| formula | case | theory | remark | result |
|---|---|---|---|---|
| Ge(100)-(2×1), with one SH and one H on each dimer, and every SH on the same side of the row | band of the antisymmetric C-H stretch of CH3 bonded to N (the lower in wavenumber of 2 such; 9 modes per cell) at the reacting site after the step S-H* + Hf(NMe2)4 → S-Hf(NMe2)3* + HNMe2, 1.3 nm² cell | rev-vdW-DF2 | the product may have lower forms | average length of the stretching bonds 1.109 Å |
| amorphous InGaZnO4 with a surface OH density of 6.9 nm⁻² | band of the O-H stretch of weakly hydrogen-bonded OH bonded to Ga (one mode per cell) at the reacting site before the step O-H* + O-SiH2(NHtBu)* → (O)2SiH2* + tBuNH2 (earlier: SiH2(NHtBu)2 binds at O-H and loses NHtBu as tBuNH2), in-plane cell area of 1.2 nm² | rev-vdW-DF2 | such values missed their lab check in r2SCAN+rVV10; one small patch, and a learned potential made the glass | harmonic vibrational frequency 3683 cm-1 |